compound & symmetry & system & method & remark & result & expt. \\
\hline
RbBaTa2S6 & P-3m1 & - & DFT-HSE06 & - & calculated band gap 0.11 eV & - \\
Fe3Si2O5(OH)4 & P31m & - & r2SCAN+U & - & volume 10.4 Å3/atom & - \\
Pt3Sn & I4/mmm & - & DFT-PBE & - & bulk modulus B0 192 GPa & - \\
monoclinic Ir2 Sn1 Sr2 & #15 & - & DFT-r2SCAN & - & volume 24.8 Å3/atom & - \\
tetragonal Fe2 Mn1 S4 & #121 & - & DFT-HSE06 & - & calculated direct gap Eg^dir 2.00 eV & - \\
monoclinic La3 Ni5 Zn4 & #8 & - & DFT-r2SCAN & - & enthalpy of formation -0.30 eV atom⁻¹ & - \\
hexagonal Gd2 Pt11 & #191 & - & DFT-PBE & - & shear modulus G 69 GPa; Young's modulus 185 GPa & - \\
monoclinic B1 Mn1 O3 & #15 & - & DFT-r2SCAN & - & max. atomic moment 3.27 μB; magnetic polarization J 0.00 T; magnetic energy difference ΔE = E_other − EFM (lowest-energy other order) -2 meV per magnetic atom & - \\
monoclinic Cr1 F4 K2 S2 & #12 & - & r2SCAN+rVV10 & - & max. atomic moment 2.31 μB; magnetic polarization J 0.00 T; magnetic energy difference ΔE = E_other − EFM (lowest-energy other order) -3 meV per magnetic atom & - \\
filled skutterudite BaFe4P12 & - & - & DFT-r2SCAN & - & max. atomic moment 1.22 μB; magnetic polarization J 0.06 T; magnitude of the spin polarisation of the Fermi-level density of states 27 %; magnetic energy difference ΔE = E_other − EFM (lowest-energy other order) 74 meV per magnetic atom & - \\
rhombohedral Gd3HCO2 & #166 & - & DFT-r2SCAN & the magnetic order is undecided & max. atomic moment 6.93 μB; magnetic polarization J 0.00 T; magnetic energy difference ΔE = E_other − EFM (lowest-energy other order) -2 meV per magnetic atom & - \\
rhombohedral F6 K1 Mn1 W1 & #146 & - & r2SCAN with spin-orbit coupling in second variation & - & orbital moment mL of the most magnetic atom calculated with r²SCAN 0.007 μB & - \\
rhombohedral Ir2 Sc3 & #148 & - & DFT-r2SCAN & - & enthalpy of formation -0.88 eV atom⁻¹ & - \\
rhombohedral Mg1 N2 Ti1 & #166 & - & DFT-HSE06 & - & calculated direct gap Eg^dir 2.59 eV; ρ_calc 4.30 g/cm^3 & - \\
Cs2TiO3 & Cmcm & - & r2SCANh & - & volume 23.3 Å3/atom & - \\
orthorhombic Be1 Mn2 Ni1 & #51 & spin-restricted & r2SCAN+rVV10 & - & volume 9.6 Å3/atom & - \\
cubic B3 N6 Na1 Sr4 & #229 & - & DFT-PBE & - & net magnetization 0.00 μB per atom & - \\
orthorhombic Be1 Li1 O4 Ru1 & #62 & - & DFT-r2SCAN & - & net magnetization 0.00 μB per atom & - \\
trigonal barium cadmium tantalate (Ba3CdTa2O9) & #164 & - & DD-r2SCANH with spin-orbit coupling & - & calculated band gap 5.88 eV & - \\
tetragonal Br2 Ca1 Eu2 H4 & #139 & - & DFT-r2SCAN & - & enthalpy of formation -1.25 eV atom⁻¹ & - \\
cubic dicalcium germanate (Ca2GeO4) & #227 & - & r2SCAN+U & - & ρ_calc 3.98 g/cm^3 & Ca2GeO4 (α): density = 3.62 g/cm³ \\
tetragonal Cr1 Ga1 O6 Sb1 & #102 & double counting: following, kelvin: 600 & PBEsol+DMFT at 600 K, paramagnetic & - & paramagnetic DFT+DMFT gap 0.4 eV; maximum persistent local magnetic moment along one axis in the paramagnetic state (DMFT) 2.0 μB; largest equal-time local moment along one axis in DMFT 2.33 μB & - \\
trigonal Li3 Sb2 Y1 & #164 & spin-restricted & DFT-r2SCAN & - & shear modulus G 36.4 GPa; Young's modulus 86.5 GPa & - \\
Cr2SiO4 & Fddd & - & r2SCAN+U+rVV10 & - & net magnetization 0.00 μB per atom & - \\
rhombohedral Co1 Ni1 O6 Pt2 & #146 & - & r2SCAN+U & - & calculated band gap 2.16 eV & - \\
tetragonal Fe2 Li1 Na1 O4 & #91 & - & r2SCAN+U & - & net magnetization 0.00 μB per atom & - \\
trigonal Co1 Ni1 Se2 & #164 & spin-restricted & DFT-r2SCAN & - & bulk modulus B0 131 GPa & - \\
perovskite caesium calcium hydride & #221 & - & G0W0@r2SCAN, before the exciton & - & calculated G0W0 band gap without excitonic effects 5.90 eV & - \\
Th3U2Pd2Pt13 & C2/m & - & r2SCAN+rVV10 & - & enthalpy of formation -1.00 eV atom⁻¹ & - \\
trigonal Ca1 Fe2 O6 & #162 & - & r2SCAN+U & - & volume 11.4 Å3/atom & - \\
monoclinic As7 Fe2 Ge5 Rb6 & #8 & - & DFT-r2SCAN & - & volume 27.7 Å3/atom & - \\
monoclinic Co1 Cr4 S8 V1 & #10 & - & DFT-r2SCAN & - & enthalpy of formation -1.02 eV atom⁻¹ & - \\